DFT results

## α-cristobalite SiO2(101) slab bearing 4.9 single silanols (≡Si-OH) per square nanometer of surface, band of the symmetric C-H stretch of CH2 bonded to two C (one mode per cell) at the reacting site after the step O-H* + Ru(EtCp)(dmpd) → O-Ru(EtCp)* + Hdmpd (dmpd = 2,4-dimethylpentadienyl), 1.6 nm² surface cell
DFT-PBEsol results
remark: the product may have lower forms
mean bond length ⟨r⟩ of the stretching bonds: 1.109 Å

## adsorbate-free Si(001)-(2x1), band of the symmetric Si-H stretch of SiH2 bonded to C and Si (one mode per cell) at the reacting site after the step Si2H6(g) → Si2H5* + H* (at the two atoms of one dimer (bare Si and bare C)), 2.4 nm² surface cell
rev-vdW-DF2 results
remark: the product may have lower forms
mean bond length ⟨r⟩ of the stretching bonds: 1.502 Å

## hydroxylated α-Al2O3(0001) with a bridging OH density of 15.3 nm⁻², band of the O-H stretch of hydrogen-bonded OH bonded to two Al (one mode per cell) at the reacting site after the step O-H* + O-HfCl3* → (O)2HfCl2* + HCl (earlier: HfCl4 binds at O-H and loses Cl as HCl), 1.4 nm² surface cell
rev-vdW-DF2 results
remark: the product may have lower forms
mean bond length ⟨r⟩ of the stretching bonds: 0.981 Å

## β-Si3N4(0001) functionalized with NH2 at 6.0/nm² and NH at 6.0/nm², band of the antisymmetric N-H stretch of weakly hydrogen-bonded NH2 bonded to Si (4 modes per cell) at the reacting site before the step N-MoF5* + NH3 → N-MoF4(NH2)* + HF (earlier: MoF6 binds at N-H and loses F as HF; one surface proton had also moved), 1.5 nm² surface cell
DFT-PBEsol results
mean bond length ⟨r⟩ of the stretching bonds: 1.021 Å